Calculated properties

## a single Ir adatom on Ru(0001), with a full layer of H in fcc hollows
r²SCAN+rVV10 results
remark: the adatom is metastable, as it's lower once it enters or rearranges the surface
distance to the closest H atom at the energetically most favorable site: 1.67 Å
adsorption height at the most stable site, measured from the clean surface's topmost atom: 1.12 Å
Bader charge in the most favourable adsorption site: -0.09 e
abs(μ_spin) on the adatom (Hirshfeld, lowest site): 0.00 μ_B

## single Cr adatom on H-terminated Si(111) (one H per surface Si atom)
r²SCAN+rVV10 results
remark: may depend on the cell and k-mesh
distance to the closest H atom at the energetically most favorable site: 2.06 Å
adsorption height at the most stable site, measured from the clean surface's topmost atom: -0.41 Å
Bader charge in the most favourable adsorption site: 0.83 e
abs(μ_spin) on the adatom (Hirshfeld, lowest site): 4.18 μ_B

## single Co adatom on 4H-SiC(0001), with one H on each top Si atom
r²SCAN+rVV10 results
distance to the closest H atom at the energetically most favorable site: 1.65 Å
adsorption height at the most stable site, measured from the clean surface's topmost atom: -0.12 Å
Bader charge in the most favourable adsorption site: 0.09 e
abs(μ_spin) on the adatom (Hirshfeld, lowest site): 1.03 μ_B